DFT results

r2SCAN with HSE06 band edges predicts that Bi on CdZnTe2(001) (remark: this method failed a lab check: a barrier's change between two contacts on one III–V crystal; this method failed a lab check: a barrier's change between two nitrides or other such compounds on Si or Ge) has an electron Schottky barrier of 0.97 eV and a hole Schottky barrier of 0.51 eV.
r2SCAN with HSE06 band edges predicts that InGaP$_2$(001) contacted by Pd$_5$B$_2$ (remark: this method failed its lab check) has an electron Schottky barrier of 0.91 eV and a hole Schottky barrier of 0.82 eV.